First-principles data

With r²SCAN, we obtain for antimony at the nitrogen position in β-silicon nitride (N site in a shell of 3 Si, mean radius 1.74 Å, charge states +1 and 0 with net moments of 1 μB and 0 μB respectively) (remark: it has rearranged away from the named sites; one charge is never the lowest (negative U); this method missed its lab check) a (0/+) level relative to the valence band maximum of 1.27 eV and a (0/+) level's depth below the conduction band minimum of 3.72 eV.

With DD-r2SCAN, we obtain for titanium at the hafnium position neighboring a hydrogen interstitial defect in monoclinic ordered Hf₀.₅Zr₀.₅O₂ (Pc) (ordered alloy, ground-state structure in each charge state) (remark: not checked against measurements) a (0/+) level relative to the valence band maximum of 3.66 eV, a d(E_T − E_V)/dp, +1/0 level of 21 meV/GPa and a rate of change with pressure of E_C − E_T for the (+1/0) level of -7 meV/GPa.

Calculations on an adatom of Ge on free-standing monolayer 2H-WSe2 with HSE (remark: such values missed their lab check) yield a (+/2+) level relative to the valence band maximum of -0.07 eV, a (+/2+) level's depth below the conduction band minimum of 2.14 eV, a (+2/+1) charge transition level relative to the vacuum level of -5.54 eV, a (0/+) level relative to the valence band maximum of 0.64 eV, a (0/+) level's depth below the conduction band minimum of 1.44 eV and a (+1/0) charge transition level relative to the vacuum level of -4.84 eV.

With r2SCAN with HSE06 band edges, we obtain for chromium at the gallium position in rhombohedral indium gallium zinc oxide (R3m) (remark: less sure for a partly filled d or f shell; the host's gap may be too narrow; this method missed its lab check) a (+/2+) level relative to the valence band maximum of 0.76 eV, a (+/2+) level's depth below the conduction band minimum of 2.27 eV, a (0/+) level relative to the valence band maximum of 1.96 eV and a (0/+) level's depth below the conduction band minimum of 1.06 eV.

With DD-RSH-CAM, we obtain for magnesium at the titanium position in anatase titania a (+/4+) level relative to the valence band maximum of 1.26 eV and a (+/4+) level's depth below the conduction band minimum of 3.40 eV.

With dielectric-dependent range-separated hybrid r2SCAN, we obtain for Pd on Pt's site beside a vacancy of Se in free-standing monolayer 1T-PtSe2 (remark: such values missed their lab check) a (2-/-) level relative to the valence band maximum of 2.68 eV, a (2-/-) level's depth below the conduction band minimum of -0.20 eV and a (-1/-2) charge transition level relative to the vacuum level of -3.76 eV.

With HSE, we obtain for Y on Mo's site beside a vacancy of S in free-standing monolayer 2H-MoS2 (remark: such values missed their lab check) a (-/0) level relative to the valence band maximum of 1.02 eV, a (-/0) level's depth below the conduction band minimum of 1.20 eV, a (0/-1) charge transition level relative to the vacuum level of -5.36 eV, a (2-/-) level relative to the valence band maximum of 2.10 eV, a (2-/-) level's depth below the conduction band minimum of 0.12 eV and a (-1/-2) charge transition level relative to the vacuum level of -4.27 eV.

Calculations on vanadium at the beryllium position in wurtzite beryllia with G₀W₀@r2SCAN + r2SCAN relaxation energies (remark: less sure for a partly filled d or f shell; an unsure finite-size correction; the host's gap may be too narrow; a doubtful quasiparticle; not converged with the cell's size; not checked against measurements) yield a (2+/3+) level relative to the valence band maximum of 1.51 eV.

Calculations on iron at the hafnium position in baddeleyite-type hafnium dioxide (minimum-energy configuration at every charge state) with DD-r2SCAN (remark: the spin is unsure; not checked against measurements) yield a (-/0) level relative to the valence band maximum of 0.94 eV, a d(E_T − E_V)/dp, 0/-1 level of 11 meV/GPa and a rate of change with pressure of E_C − E_T for the (0/-1) level of -3 meV/GPa.

Calculations on N substitutional at the W site of freestanding single-layer WSi₂N₄ with r2SCAN+rVV10 (remark: such values missed their lab check) yield a (2-/-) level relative to the valence band maximum of 2.28 eV, a (2-/-) level's depth below the conduction band minimum of -0.03 eV and a (-1/-2) charge transition level relative to the vacuum level of -2.94 eV.

With r²SCAN, we obtain for boron at the silicon position in 4H-silicon carbide (at the h site of Si, total magnetic moment 1 μ_B for q = 0 and 0 μ_B for q = -1) (remark: this method missed its lab check) a (-/0) level relative to the valence band maximum of 0.04 eV and a (-/0) level's depth below the conduction band minimum of 2.57 eV. In experiments on SiC (4H, P63mc), the defect level above the valence band is 285 meV (for B, acceptor) and the defect level above the valence band is 300 meV (for B, acceptor, shallowest site).

Calculations on Al on Ti's site in Pb2ZrTiO6 (R3m) with DD-RSH-CAM (remark: a lower state may be missing; this method missed its lab check) yield a (-/+) level relative to the valence band maximum of 0.57 eV and a (-/+) level's depth below the conduction band minimum of 3.82 eV.